Crystal  Symmetry  Theory  Result
Au5Sn  C2/m  PBEsol  average distance between Au and its 12 nearest neighbours 2.936 Å
orthorhombic Ag3Au3Pt2  Fmmm, no. 69  r²SCAN  average distance between Au and its 12 nearest neighbours 2.872 Å
monoclinic AgAuCu3  C2/c, no. 15  r²SCAN  average distance between Au and its 12 nearest neighbours 2.704 Å; average distance between Cu and its 12 nearest neighbours 2.699 Å